Simulation summary

Compound & Symmetry & Theory & Remark & Result \\
\hline
V3W2Cr & No. 65 & DFT (r2SCAN) & - & compression modulus 200 GPa \\
TaPt6Ag & P4/mmm & DFT (r2SCAN) & - & average atomic basin volume of tantalum from Bader analysis 11.4 Å^3; average atomic basin volume of platinum from Bader analysis 16.6 Å^3; average atomic basin volume of silver from Bader analysis 13.9 Å^3 \\
Ba3Cu2Sb4 & C2/m & r2SCAN+rVV10 & - & mean atoms-in-molecules (AIM) charge on Ba 1.28 e; mean atoms-in-molecules (AIM) charge on Cu -0.15 e; mean atoms-in-molecules (AIM) charge on Sb -0.88 e \\
CsSb2 & No. 12 & r2SCAN+rVV10 & - & 5p-projected electron count per Cs site in the occupied bands 6.0; normalized first moment of the occupied Cs 5p projected density of states about the VBM -9.99 eV; 5s-projected electron count per Sb site in the occupied bands 1.8; normalized first moment of the occupied Sb 5s projected density of states about the VBM -9.25 eV; 5p-projected electron count per Sb site in the occupied bands 3.5; normalized first moment of the occupied Sb 5p projected density of states about the VBM -2.68 eV \\
ZnV2O4 & No. 1 & r2SCAN+U & - & C45 -0.1 GPa; C46 -0.6 GPa; C56 14.1 GPa \\
Hf3ZrSb2As2 & No. 156 & DFT (r2SCAN) & - & DOS(EF) (with SOC) 0.24 per eV per atom \\
Y5HfN6 & C2/m & DFT (r2SCAN) & - & C44 140 GPa; C55 141 GPa; C66 138 GPa; C15 -2.8 GPa; C25 2.6 GPa; C35 -0.6 GPa \\
RhPdPt2 & No. 123 & DFT (r2SCAN) & - & avg. spin mag. moment per Rh (own + induced) 0.56 μB; avg. spin mag. moment per Pd (own + induced) 0.37 μB; avg. spin mag. moment per Pt (own + induced) 0.22 μB \\
Ni5Pd & No. 59 & DFT (r2SCAN) & metallic, and in good metals electrons carry most of the heat & Pugh ratio (K/G) 2.26; vl 5.82 km s⁻¹; speed of sound (transverse waves) 3.07 km s⁻¹; average elastic wave velocity vm 3.43 km s⁻¹; ΘD 455 K; minimum lattice thermal conductivity 1.3 W/(m K) \\
Gd3TaO7 & No. 63 & DFT (r2SCAN) & - & 5d-projected electron count per Gd site in the occupied bands 1.1; normalized first moment of the occupied Gd 5d projected density of states about the VBM -2.68 eV; 4f-projected electron count per Gd site in the occupied bands 7.1; normalized first moment of the occupied Gd 4f projected density of states about the VBM -2.54 eV; 5d-projected electron count per Ta site in the occupied bands 2.3; normalized first moment of the occupied Ta 5d projected density of states about the VBM -4.11 eV \\
CaMg2Ni & Cmcm & DFT (r2SCAN) & - & compression modulus 44 GPa \\
Hf3Zr3ZnBi2 & No. 189 & DFT (r2SCAN) & - & minimum hafnium–zinc bond distance d_min 2.66 Å; minimum hafnium–bismuth bond distance d_min 3.02 Å; minimum zirconium–zinc bond distance d_min 3.05 Å \\
La6RhSn2 & No. 189 & DFT (r2SCAN) & - & minimum lanthanum–rhodium bond distance d_min 3.00 Å; minimum lanthanum–tin bond distance d_min 3.40 Å \\
Rb2CeU3O12 & R-3m & r2SCAN shifted to the HSE06 gap & - & zero-frequency electronic refractive index 1.97; high-frequency dielectric constant 3.87; n at 589 nm 2.04; optical anisotropy Δn in the long-wavelength limit 0.028; refractive-index anisotropy at 589 nm 0.025; Abbe number 18 \\
PrMoO4Br & P-1 & DFT (r2SCAN) & - & conduction-band density-of-states effective mass 1.4 m_e; effective density of states in the conduction band at 300 K 4.2e+19 cm^-3; E_CB2 − E_CB1 0.28 eV; valence-band hole effective mass 1.9 m_e; mdh* 6.0 m_e; effective density of states at the valence band edge at 300 K 3.7e+20 cm^-3 \\
Rh2Pt8Sb & No. 12 & DFT (r2SCAN) & - & volume per atom 15.5 A^3/atom \\
NpHfSe4 & Imma & r2SCAN+rVV10 & - & net magnetic moment μ 0.00 Bohr magnetons per atom \\
Y2IrSn4 & No. 38 & DFT (r2SCAN) & - & bare plasma frequency ωpl 3.56 eV; RMS Fermi velocity 5.10 ×10⁵ m/s; ρλ 21.2 ×10⁻¹⁶ Ω m²; smallest principal plasma frequency 2.37 eV; maximum plasma energy ħω_p 4.16 eV; resistivity–mean free path product along the best axis 15.1 ×10⁻¹⁶ Ω m² \\
ScNb2Pd9 & I4/mmm & DFT (r2SCAN) & - & Sc 3d partial density of states at the Fermi level per eV per Sc atom 0.30; Nb 4d partial density of states at the Fermi level per eV per Nb atom 0.75; Pd 4d partial density of states at the Fermi level per eV per Pd atom 0.13 \\
Ti4CrC5 & No. 166 & DFT (r2SCAN) & metallic, and in good metals electrons carry most of the heat & Pugh ratio (K/G) 1.44; vl 9.92 km s⁻¹; speed of sound (transverse waves) 5.96 km s⁻¹; average elastic wave velocity vm 6.59 km s⁻¹; ΘD 915 K; minimum lattice thermal conductivity 2.6 W/(m K) \\
TiBrCl & No. 31 & hybrid DFT (HSE06) & - & calculated smallest valence-to-conduction band separation at the same k-point 2.72 eV \\
LaSc5Ir4 & No. 123 & DFT (r2SCAN) & - & lightness (L*) 79; CIELAB a* 1; CIELAB b* 11; colour coordinate C* (CIELAB) 11 \\
La2MgZn16 & R3m & DFT (r2SCAN) & - & ρλ figure of merit along the worst transport axis 22.9 ×10⁻¹⁶ Ω m² \\
Na3GaCr2S6 & C2/m & DFT (r2SCAN) & - & Cr quadrupolar coupling magnitude 1.93 MHz; highest Cr NQR frequency 1.01 MHz \\